Computed values

[r2SCAN ΔSCF on r2SCAN+rVV10 geometries] a-SiO2 (4.1 OH/nm²), C atom (in a molecule with no bond to the surface; bonded to 2 H and 2 C; one of 2 alike) of intact adsorbed BuNH2, coverage 0.69 per nm² (remark: not checked against measurements; one small patch, and a learned potential made the glass; the surface is metastable, as it has a lower form): core-level C 1s binding-energy shift (relative to C bonded to 2 H and 2 C in gaseous BuNH2, 1.52 and 1.52 Å from its heavy neighbours) = -0.71 eV, initial-state part of the C 1s shift (relative to C bonded to 2 H and 2 C in gaseous BuNH2, 1.52 and 1.52 Å from its heavy neighbours) = 0.10 eV, final-state (screening) part of the C 1s shift (relative to C bonded to 2 H and 2 C in gaseous BuNH2, 1.52 and 1.52 Å from its heavy neighbours) = -0.81 eV